Simulation summary

When Pt incorporated on the Ag sublattice (PtAg) in AgCuIn<sub>4</sub> (space group I422, tetragonal) (site fraction 1/4) is calculated with PBEsol, the substitutional energy is -1.28 eV.
When Cu incorporated on the Ir sublattice (CuIr) in CoIr<sub>2</sub>PdSi<sub>8</sub> (space group Cmmm, orthorhombic) (site fraction 1/4) is calculated with r2SCAN, the substitutional energy is 2.11 eV.
We ran r2SCAN on Fe incorporated on the Ni sublattice (FeNi) (next to 4 Pt and 6 Si) in Ge<sub>3</sub>Ni<sub>4</sub>Pt<sub>4</sub>Si<sub>5</sub> (space group Pm, monoclinic) (site fraction 1/8) (remark: doubtful: it includes the strain energy of another functional's geometry) and found that its substitutional energy is 0.43 eV.
When As substituting for S in MoSSe (space group R3m) (under -3% of biaxial strain in the (0001) plane (on the ordered crystal's own axes), 1 in 12) is calculated with PBE+D3(BJ), the substitutional energy is 2.11 eV.
We ran LDA on I incorporated on the S sublattice (IS) (next to 3 Mo) in MoNbS<sub>2</sub>Se<sub>2</sub> (space group P3m1, trigonal) (-0.8% biaxial strain in the (0001) plane, 1/8 doping) (remark: doubtful: it includes the strain energy of another functional's geometry) and found that its substitutional energy is 0.74 eV.
When P substituting for Se (site 1 of 4) in In3GaSe4 (space group P3m1) (1 in 16) is calculated with r2SCAN+D4 (remark: doubtful: it includes the strain energy of another functional's geometry), the substitutional energy is 1.89 eV.
When As substituting for N in zinc-blende GaN (space group F-43m) (1 in 27) is calculated with r2SCAN, the substitutional energy is 3.47 eV.
We ran SevenNet-0+D3(BJ) (machine-learned potential) on Au incorporated on the Mg sublattice (AuMg) in ordered Mg<sub>0.5</sub>Zn<sub>0.5</sub>O (space group P-4m2, tetragonal) (+2% biaxial strain in the (001) plane, 1/8 doping) and found that its substitutional energy is 6.38 eV.
We ran r2SCAN on Sb incorporated on the Ge sublattice (SbGe) in CGeSi<sub>4</sub> (space group P3m1, trigonal) (site fraction 1/4) and found that its substitutional energy is 0.69 eV.
When Nb incorporated on the Ta sublattice (NbTa) in C<sub>3</sub>TaTiW (space group I4mm, tetragonal) (site fraction 1/5) is calculated with PET-OMAD-S (machine-learned potential), the substitutional energy is 0.18 eV.
We ran LDA on Hg substituting for In in wurtzite InN (space group P63mc) (1 in 18) and found that its substitutional energy is 3.33 eV.
We ran r2SCAN+SOC on Nb substituting for Ta in TaWMo (space group I4mm) (1 in 9) (remark: doubtful: it includes the strain energy of another functional's geometry) and found that its substitutional energy is 0.22 eV.
When Nb incorporated on the Mo sublattice (NbMo) (site 1 of 2) in CaMo<sub>2</sub>O<sub>8</sub>Pb (space group I-4, tetragonal) (site fraction 1/4) is calculated with optB88-vdW (remark: doubtful: it includes the strain energy of another functional's geometry), the substitutional energy is -0.33 eV.
We ran PBE on Fe incorporated on the Al sublattice (FeAl) (next to 8 Al and 4 Ta) in ordered Ta<sub>0.5</sub>Nb<sub>0.5</sub>Al<sub>3</sub> (space group P4/mmm, tetragonal) (site fraction 1/24) and found that its substitutional energy is 0.96 eV.
We ran MACE-MPA-0 (machine-learned potential) on Ag incorporated on the Pt sublattice (AgPt) (11-fold site) in diplatinum silicide (Pt<sub>2</sub>Si) (space group P31m, trigonal) (site fraction 1/18) and found that its substitutional energy is 0.57 eV.
When Bi incorporated on the W sublattice (BiW) in CN<sub>2</sub>TiW<sub>2</sub> (space group P-6m2, hexagonal) (site fraction 1/8) is calculated with r2SCAN+rVV10, the substitutional energy is 8.22 eV.
When P incorporated on the Se sublattice (PSe) (site 1 of 4) in S<sub>2</sub>Se<sub>2</sub>TaW (space group P3m1, trigonal) (site fraction 1/12) is calculated with PET-OMat-S (machine-learned potential) (remark: doubtful: it includes the strain energy of another functional's geometry), the substitutional energy is 1.19 eV.
When B substituting for N (next to 2 Ti and 4 Zr) in ZrTiN2 (space group P4/mmm) (1 in 16) is calculated with MACE-MPA-0 (machine-learned potential), the substitutional energy is 2.07 eV.
We ran LAK on F incorporated on the H sublattice (FH) in delta-niobium dihydride (site fraction 1/16) (remark: doubtful: it includes the strain energy of another functional's geometry) and found that its substitutional energy is -2.48 eV.
We ran PET-OMAD-S (machine-learned potential) on S substituting for B in hexagonal ReB2 (space group P63/mmc) (1 in 16) and found that its substitutional energy is 3.06 eV.
When Si substituting for Al in Ga3AlO6 (space group R3) (1 in 4) is calculated with PBEsol (remark: doubtful: it includes the strain energy of another functional's geometry), the substitutional energy is 2.81 eV.
When Ni incorporated on the Cu sublattice (NiCu) in Al<sub>5</sub>CuW<sub>2</sub> (space group Cmmm, orthorhombic) (+1.6% biaxial strain in the (110) plane, 1/4 doping) is calculated with PET-OMat-S (machine-learned potential), the substitutional energy is -0.02 eV.
When C substituting for N (site 4 of 8) in GeSi2N4 (space group Pm) (1 in 16) is calculated with PBE, the substitutional energy is 3.05 eV.
We ran PBEsol on Pb incorporated on the Sc sublattice (PbSc) (next to 2 Se and 4 Te) in Ge<sub>2</sub>Sc<sub>2</sub>SeTe<sub>4</sub> (space group Cm, monoclinic) (site fraction 1/8) and found that its substitutional energy is 2.68 eV.
We ran PET-OMat-S (machine-learned potential) on Pb incorporated on the Al sublattice (PbAl) (site 4 of 5) in Al<sub>5</sub>InN<sub>6</sub> (space group Cm, monoclinic) (site fraction 1/10) and found that its substitutional energy is 5.57 eV.
We ran PBE+D4 on Zn substituting for In (next to 3 As and 1 Sb) in In2Ga2As3Sb (space group Pm) (1 in 8) (remark: doubtful) and found that its substitutional energy is 0.12 eV.
We ran PBE on C substituting for B in Li3Zr2Ir3B (space group R3m) (1 in 4) (remark: doubtful: it includes the strain energy of another functional's geometry) and found that its substitutional energy is 0.94 eV.
When Cl substituting for O (site 2 of 3) in MgZn5O6 (space group P31m) (1 in 18) is calculated with SCAN (remark: doubtful: it includes the strain energy of another functional's geometry), the substitutional energy is 2.69 eV.
When P incorporated on the S sublattice (PS) (site 1 of 4) in Pb<sub>5</sub>S<sub>4</sub>Se<sub>3</sub>Sn<sub>2</sub> (space group C2, monoclinic) (site fraction 1/8) is calculated with PET-MAD-S 1.6 (machine-learned potential), the substitutional energy is 1.19 eV.
We ran MACE-MPA-0+D3(BJ) (machine-learned potential) on Y incorporated on the Hf sublattice (YHf) in HfO<sub>4</sub>Sn (space group Cmmm, orthorhombic) (-0.8% biaxial strain in the (010) plane ({110} in the parent tetragonal cell), 1/4 doping) and found that its substitutional energy is 2.69 eV.
When O substituting for N in TiN (space group P63/mmc) (1 in 18) is calculated with SevenNet-0 (machine-learned potential), the substitutional energy is -1.79 eV.
When Mg incorporated on the Ga sublattice (MgGa) (site 1 of 4) in ordered In<sub>0.2</sub>Ga<sub>0.8</sub>As (space group R3m, rhombohedral) (site fraction 1/16) is calculated with PBE (remark: doubtful: it includes the strain energy of another functional's geometry), the substitutional energy is 0.34 eV.